Computed values

r2SCAN+rVV10 predicts that Sr3Si2As4 (C2/c, monoclinic) has an energy of formation of -1.01 eV/atom.
r2SCAN+U predicts that Fe2P2O7 (P21/c, monoclinic) has a density of 3.89 g/cm³ and an energy above competing phases of -19 meV/atom.
DD-r2SCANH with spin-orbit coupling predicts that PbBrCl (Pnma) has an excess of the least direct gap over the band gap by DD-r2SCANH of 0.21 eV.
r2SCAN+rVV10, for the best-conducting or the mean polarisation predicts that BaSnSb2 (I4/mcm, tetragonal) has a photon energy at which transitions between bands give an ε2 of 1 for the best-conducting or the mean polarisation of 0.79 eV.